Calculated properties

## Sc2TiRu5Si2 [P4/mbm]
r2SCAN meta-GGA results
number of electrons in occupied 3p states per Si atom: 2.7
Si 3p-band center vs. E_F (occupied states): -4.21 eV

## Ca4Th3UN8 [R-3m]
r2SCAN meta-GGA results
number of electrons in occupied 6d states per Th atom: 1.8
Th 6d-band center vs. E_F (occupied states): -3.67 eV
number of electrons in occupied 5f states per Th atom: 0.6
Th 5f-band center vs. E_F (occupied states): -2.92 eV
number of electrons in occupied 6d states per U atom: 1.9
U 6d-band center vs. E_F (occupied states): -3.90 eV

## Zr4Cu2S [C2/m]
r2SCAN meta-GGA results
number of electrons in occupied 4d states per Zr atom: 3.2
Zr 4d-band center vs. E_F (occupied states): -1.97 eV
number of electrons in occupied 3d states per Cu atom: 9.6
Cu 3d-band center vs. E_F (occupied states): -3.57 eV
number of electrons in occupied 3p states per S atom: 4.4
S 3p-band center vs. E_F (occupied states): -6.01 eV

## Ta3FeN [Cmcm]
r2SCAN meta-GGA results
number of electrons in occupied 5d states per Ta atom: 3.8
Ta 5d-band center vs. E_F (occupied states): -2.94 eV
number of electrons in occupied 3d states per Fe atom: 6.8
Fe 3d-band center vs. E_F (occupied states): -2.38 eV
number of electrons in occupied 2p states per N atom: 4.1
N 2p-band center vs. E_F (occupied states): -6.55 eV